Experiment gives Pb0.5Sr0.5TiO3 (alloy) an optical gap of 3.55 eV (film). We ran r2SCANh on Ti<sub>2</sub>PbSrO<sub>6</sub> (P4mm) and found that its calculated band gap is 2.61 eV.

When MoTl<sub>3</sub>Cl<sub>5</sub> (P2<sub>1</sub>/m) is calculated with r2SCAN+U+rVV10, the formation energy per atom is -1.10 eV atom⁻¹.

We ran r2SCAN+U on FeMgF<sub>6</sub> (C2/c) and found that its V/N is 11.4 Å^3/atom.

We ran r²SCAN on Co<sub>2</sub>La<sub>3</sub>N<sub>4</sub> (I4/mmm) and found that its formation energy per atom is -0.87 eV atom⁻¹.

When MoO<sub>3</sub> (molybdic oxide) (P6<sub>3</sub>/m) is calculated with r2SCAN+rVV10, the total magnetic moment per atom is 0.00 μB/atom.

We ran r2SCAN+rVV10 on Cr<sub>3</sub>CNCl<sub>2</sub> (R3m) and found that its V/N is 12.9 Å^3/atom.

When Ti<sub>3</sub>CrN<sub>3</sub> (P4/mmm) is calculated with r²SCAN, the total magnetic moment per atom is 0.00 μB/atom.

When Co<sub>3</sub>Si (Fm-3m) is calculated with r²SCAN, the highest magnetic moment on any atom is 1.81 μ_B, the saturation magnetisation μ_0M_s is 1.18 T, the unsigned degree of spin polarisation at E<sub>F</sub> is 53 % and the lowest energy among non-FM spin configurations, referenced to FM is 133 meV per magnetic atom.

We ran GGA-PBE on YKS<sub>2</sub> (R-3m) and found that its total magnetic moment per atom is 0.00 μB/atom.

When Ca3Y2Sb4 (P-3m1) is calculated with HSE06, the calculated band gap is 0.84 eV.

When Sr<sub>2</sub>TeOF<sub>6</sub> (Cc) is calculated with r²SCAN, the crystallographic density D<sub>x</sub> is 4.52 g/cc, the E<sub>hull</sub> (compound itself excluded from the hull) is 60 meV/atom and the atomization energy per atom is 4.61 eV atom⁻¹.

We ran HSE06 on LiBaVO4 (P63) and found that its calculated band gap is 5.54 eV.

When Pt<sub>3</sub>RbB<sub>2</sub> (P6/mmm) is calculated with r²SCAN, the total magnetic moment per atom is 0.00 μB/atom.

When LiB<sub>3</sub>C (Pnma) is calculated with r²SCAN, the total magnetic moment per atom is 0.00 μB/atom.

When Ge<sub>3</sub>O<sub>4</sub>F<sub>4</sub> (Pm) is calculated with r2SCAN+rVV10, the elastic modulus is 75 GPa.

We ran r²SCAN on LiAsSe (P2/c) and found that its V/N is 23.9 Å^3/atom.